First-principles data

Calculations on β-tin Si [I41/amd] (-1% biaxial strain in the (001) plane) with GGA-PBEsol yield a (001) out-of-plane strain of 0.614 %.

Calculations on RbNaHI [P4mm] (-1% uniaxial strain along [001]) with GGA-PBE yield an a of 4.349 angstrom, a c-axis lattice parameter of 7.382 angstrom, a ρ_calc of 2.811 g cm⁻³, an average nearest-neighbour interatomic distance of 2.682 angstrom, a shortest center-to-vertex distance in the H coordination polyhedron of 2.191 angstrom and a distance from H to its farthest first-shell neighbor of 2.191 angstrom.

With LDA, we obtain for PbGeCSe [P3m1] (on the lattice of PbSnCSe) a Fermi velocity averaged over the Fermi surface of 3.632 10⁵ m/s.

With PET-OMAD-S (machine-learned potential), we obtain for Pt3Zn3Sb2 [Pmm2] (remark: without LO-TO splitting) a highest optical phonon frequency at Γ of 202 1/cm.

Calculations on ordered Mg0.5Zn0.5Te [P3m1] (+4.5% biaxial strain in the (11-20) plane) with revPBE yield a strain-induced change in total energy of 26.88 meV/atom and a mean biaxial stress (tension positive) of 2.838 GPa.

Calculations on silver fluoborate (AgBF4) [Cmcm] with PBEsol+U (remark: doubtful) yield a hole effective mass mh* harmonically averaged over directions of 4.707 m₀.

With PBE+rVV10L, we obtain for WCr2B3 [Cmcm] (remark: doubtful: it includes the strain energy of another functional's geometry) a ΔE vs. Amm2 order of -4.238 meV/atom.

Calculations on ordered Hf0.25Ti0.75N [P4/mmm] with GGA-PBEsol yield a cell volume per atom of 10.0 Å³/atom.

With SevenNet-l3i5 (machine-learned potential), we obtain for TaSbO5 [C2/m] a bulk modulus B of 186 GPa.

With GW (G₀W₀@PBE), we obtain for wurtzite aluminum monophosphide [P63mc] (on the lattice of GaP) a theoretical lowest direct band-gap energy E_dir of 3.266 eV. Measurements on unstrained AlP (zincblende, F-43m) find a smallest direct gap of 3.62 eV (300 K, excitonic gap, photoluminescence).

Calculations on PbGe3 [P-4m2] with GGA-PBEsol yield a ρ_calc of 6.528 g cm⁻³, an average nearest-neighbour interatomic distance of 2.557 angstrom, an a of 4.218 angstrom, a c-axis lattice parameter of 6.077 angstrom and an average nearest-neighbor distance at the 4-coordinate Pb site of 2.693 angstrom.

With GGA-PBEsol, we obtain for TaNb3Co8 [P3m1] (spins ferromagnetic) a heat of formation of -0.21 eV/atom.

Calculations on ThB12 [Fm-3m] (at 2.5 GPa) with GGA-PBEsol yield a softest optical mode frequency at q = 0 (negative if unstable) of 256.4 1/cm.

Calculations on WVSiN [Pmm2] with r2SCAN+rVV10 (remark: doubtful: it includes the strain energy of another functional's geometry) yield a heat of formation of -0.36 eV/atom.

With GGA-PBE, we obtain for zirconium orthogermanate (ZrGeO4) [P-4m2] a ρ_calc of 5.719 g cm⁻³, an average nearest-neighbour interatomic distance of 1.963 angstrom, an a of 3.468 angstrom, a c-axis lattice parameter of 5.502 angstrom and an average nearest-neighbor distance at the 4-coordinate Ge site of 1.933 angstrom.

With rev-vdW-DF2, we obtain for PbSi5C5Sn [P3m1] (at 1 GPa) an a of 3.116 angstrom, a c-axis lattice parameter of 19.29 angstrom, a ρ_calc of 5.389 g cm⁻³, an average nearest-neighbour interatomic distance of 2.004 angstrom, a shortest center-to-vertex distance in the Pb coordination polyhedron of 2.796 angstrom and a distance from Pb to its farthest first-shell neighbor of 3.116 angstrom.